DFT results

trigonal BAlSb2 in P3m1, No. 156; GGA-PBE; volume: 24.3 Å^3/atom
InN in F-43m, +1% uniaxial strain along [111]; GFN1-xTB (tight binding); lowest Γ-point phonon frequency excluding acoustic modes (imaginary reported as negative): 421.6 cm-1
monoclinic IrNiGeSi in Pm, No. 6, biaxially strained by -2.25% in the (001) plane, cell otherwise fixed; GGA-PBEsol; calculated band gap: 0.00 eV
NbZr3O8 in R-3m, at 2.5 GPa; LDA; calculated band gap: 0.00 eV
monoclinic Y3Sc2GaN6 in Cm, No. 8; PET-MAD-S 1.6 (machine-learned potential); G_Hill: 101.2 GPa; Hill-averaged Young's modulus: 250.9 GPa
NbZr2O6 in P-3m1, +3.6% biaxial strain in the (0001) plane; GGA-PBEsol (remark: doubtful: the average over energy may be far from the value at the Fermi level itself, and can even change the other way); D(E) averaged from about 0.2 eV below to about 0.2 eV above E_F: 0.637 states/eV per atom
monoclinic MgZnSi2O6 in C2/c, No. 15, strained +1.5% in shear between [100] and [010]; HSE06+D3(BJ) (remark: doubtful: the cell may not be fully relaxed); calculated minimum direct band gap: 6.173 eV
monoclinic CuInSn in Cm, No. 8; LDA; D(E) averaged from about 0.2 eV below to about 0.2 eV above E_F: 0.324 states/eV per atom; average Fermi velocity: 11.35 10⁵ m/s